Simulation summary

Ca$_{2}$NiTiO$_{6}$ in R$\bar{3}$, no. 148 | r2SCAN+U | Ni 3d orbital occupancy per atom 7.9 | occupied Ni 3d band center relative to the valence band maximum -3.99 eV | Ti 3d orbital occupancy per atom 2.0 | occupied Ti 3d band center relative to the valence band maximum -3.24 eV | O 2p orbital occupancy per atom 5.1 | occupied O 2p band center relative to the valence band maximum -2.21 eV
BaPdPtO6 in P312 | r²SCAN | Ba 5p orbital occupancy per atom 5.9 | occupied Ba 5p band center relative to the valence band maximum -10.79 eV | Pd 4d orbital occupancy per atom 7.7 | occupied Pd 4d band center relative to the valence band maximum -4.10 eV | Pt 5d orbital occupancy per atom 7.2 | occupied Pt 5d band center relative to the valence band maximum -4.82 eV
Cs$_{3}$BrCl$_{2}$ in P$\bar{3}$m1, no. 164 | r2SCAN+rVV10 | Cs 5p orbital occupancy per atom 6.0 | occupied Cs 5p band center relative to the valence band maximum -6.12 eV | Br 4p orbital occupancy per atom 5.8 | occupied Br 4p band center relative to the valence band maximum -0.13 eV | Cl 3p orbital occupancy per atom 5.8 | occupied Cl 3p band center relative to the valence band maximum -0.59 eV
TlSr$_{2}$Cu$_{2}$AmO$_{7}$ in Pmm2, no. 25 | r2SCAN+U | Am 6d orbital occupancy per atom 1.2 | occupied Am 6d band center relative to the valence band maximum -4.71 eV | Am 5f orbital occupancy per atom 6.2 | occupied Am 5f band center relative to the valence band maximum -0.75 eV | O 2p orbital occupancy per atom 5.1 | occupied O 2p band center relative to the valence band maximum -3.59 eV
Ag2AlAsS4 in P1 | r²SCAN | S 3p orbital occupancy per atom 4.7 | occupied S 3p band center relative to the valence band maximum -3.06 eV
C$_{13}$H$_{9}$NO$_{2}$ in P2$_{1}$, no. 4 | r2SCAN+rVV10 | N 2p orbital occupancy per atom 2.9 | occupied N 2p band center relative to the valence band maximum -6.67 eV
orthorhombic C5H9ErN2O8 in C222_1, no. 20 | r2SCAN+rVV10 | N 2p orbital occupancy per atom 4.1 | occupied N 2p band center relative to the valence band maximum -5.20 eV | H 1s orbital occupancy per atom 0.7 | occupied H 1s band center relative to the valence band maximum -5.92 eV | Er 5d orbital occupancy per atom 1.2 | occupied Er 5d band center relative to the valence band maximum -3.99 eV
Sc3ZrZn2 in P4/mmm | r²SCAN | Sc 3d orbital occupancy per atom 2.0 | mean energy of the filled scandium 3d states measured from the Fermi level -1.30 eV | Zr 4d orbital occupancy per atom 3.2 | mean energy of the filled zirconium 4d states measured from the Fermi level -1.00 eV | Zn 3d orbital occupancy per atom 9.9 | mean energy of the filled zinc 3d states measured from the Fermi level -7.21 eV
ordered BaGe$_{0.5}$Si$_{0.5}$ in Amm2, no. 38 | r²SCAN | Si 3p orbital occupancy per atom 3.5 | mean energy of the filled silicon 3p states measured from the Fermi level -2.20 eV
Rb$_{3}$Cr(OH)$_{6}$ in R$\bar{3}$c, no. 167 | r2SCAN+U | Rb 4p orbital occupancy per atom 6.0 | occupied Rb 4p band center relative to the valence band maximum -9.86 eV | Cr 3d orbital occupancy per atom 4.1 | occupied Cr 3d band center relative to the valence band maximum -1.59 eV | O 2p orbital occupancy per atom 5.1 | occupied O 2p band center relative to the valence band maximum -3.06 eV
Ag$_{14}$AuSn in Amm2, no. 38 | r²SCAN | Sn 5p orbital occupancy per atom 3.2 | mean energy of the filled tin 5p states measured from the Fermi level -3.67 eV
SnO$_{2}$ in Pnma, no. 62 | r²SCAN | Sn 5s orbital occupancy per atom 0.7 | occupied Sn 5s band center relative to the valence band maximum -6.29 eV | Sn 5p orbital occupancy per atom 0.9 | occupied Sn 5p band center relative to the valence band maximum -3.56 eV | O 2p orbital occupancy per atom 5.0 | occupied O 2p band center relative to the valence band maximum -2.21 eV
BaYSi$_{4}$N$_{7}$ in P6$_{3}$mc, no. 186 | r²SCAN | Ba 5p orbital occupancy per atom 5.9 | occupied Ba 5p band center relative to the valence band maximum -11.38 eV | Y 4d orbital occupancy per atom 1.3 | occupied Y 4d band center relative to the valence band maximum -3.02 eV | Si 3p orbital occupancy per atom 1.1 | occupied Si 3p band center relative to the valence band maximum -4.85 eV
MgSnO$_{3}$ in Pnma, no. 62 | r²SCAN | Sn 5s orbital occupancy per atom 0.6 | occupied Sn 5s band center relative to the valence band maximum -6.31 eV | Sn 5p orbital occupancy per atom 0.9 | occupied Sn 5p band center relative to the valence band maximum -3.64 eV | O 2p orbital occupancy per atom 5.2 | occupied O 2p band center relative to the valence band maximum -1.95 eV
Sr$_{2}$CaAg$_{9}$ in R$\bar{3}$m, no. 166 | r²SCAN | Ag 4d orbital occupancy per atom 9.9 | mean energy of the filled silver 4d states measured from the Fermi level -4.94 eV
Ti4Ru3Cu in Pmmm | r²SCAN | Ti 3d orbital occupancy per atom 2.8 | mean energy of the filled titanium 3d states measured from the Fermi level -2.41 eV | Ru 4d orbital occupancy per atom 7.4 | mean energy of the filled ruthenium 4d states measured from the Fermi level -2.96 eV | Cu 3d orbital occupancy per atom 9.6 | mean energy of the filled copper 3d states measured from the Fermi level -3.48 eV
MgWTe$_{3}$O$_{12}$ in P2, no. 3 | r²SCAN | W 5d orbital occupancy per atom 3.0 | occupied W 5d band center relative to the valence band maximum -5.23 eV | Te 5s orbital occupancy per atom 1.0 | occupied Te 5s band center relative to the valence band maximum -9.85 eV | Te 5p orbital occupancy per atom 1.4 | occupied Te 5p band center relative to the valence band maximum -6.16 eV
K$_{2}$SnI$_{2}$Cl$_{2}$ in C2/m, no. 12 | r2SCAN+rVV10 | K 3p orbital occupancy per atom 6.0 | occupied K 3p band center relative to the valence band maximum -13.12 eV | Sn 5s orbital occupancy per atom 2.0 | occupied Sn 5s band center relative to the valence band maximum -5.06 eV | Sn 5p orbital occupancy per atom 1.5 | I 5p orbital occupancy per atom 5.4
Sn$_{3}$IrS$_{8}$ in R$\bar{3}$m, no. 166 | r2SCAN+rVV10 | Sn 5s orbital occupancy per atom 1.2 | mean energy of the filled tin 5s states measured from the Fermi level -7.62 eV | Sn 5p orbital occupancy per atom 2.0 | Ir 5d orbital occupancy per atom 7.4 | mean energy of the filled iridium 5d states measured from the Fermi level -2.65 eV | S 3p orbital occupancy per atom 4.5
La5Sn3Br in P63/mcm | r²SCAN | La 5d orbital occupancy per atom 2.0 | mean energy of the filled lanthanum 5d states measured from the Fermi level -1.79 eV | La 4f orbital occupancy per atom 0.1 | mean energy of the filled lanthanum 4f states measured from the Fermi level -1.26 eV | Sn 5s orbital occupancy per atom 1.4 | mean energy of the filled tin 5s states measured from the Fermi level -6.85 eV
C$_{4}$H$_{8}$BF$_{4}$N$_{5}$ in P$\bar{1}$, no. 2 | r2SCAN+rVV10 | N 2p orbital occupancy per atom 3.9 | occupied N 2p band center relative to the valence band maximum -4.53 eV | F 2p orbital occupancy per atom 5.6 | occupied F 2p band center relative to the valence band maximum -4.00 eV
Ti$_{10}$ZnSb$_{5}$ in I422, no. 97 | r²SCAN | Sb 5p orbital occupancy per atom 3.8 | mean energy of the filled antimony 5p states measured from the Fermi level -3.95 eV
ordered Ge$_{0.0625}$Si$_{0.9375}$ in P$\bar{1}$, no. 2 | r²SCAN | Ge 4s orbital occupancy per atom 1.3 | occupied Ge 4s band center relative to the valence band maximum -9.22 eV | Ge 4p orbital occupancy per atom 2.8 | occupied Ge 4p band center relative to the valence band maximum -3.49 eV | Si 3p orbital occupancy per atom 2.8 | occupied Si 3p band center relative to the valence band maximum -3.69 eV
InGaGeF$_{6}$ in P3m1, no. 156 | r2SCAN+rVV10 | Ga 4p orbital occupancy per atom 0.6 | occupied Ga 4p band center relative to the valence band maximum -5.98 eV | Ge 4s orbital occupancy per atom 1.7 | occupied Ge 4s band center relative to the valence band maximum -5.20 eV | Ge 4p orbital occupancy per atom 0.9 | occupied Ge 4p band center relative to the valence band maximum -4.82 eV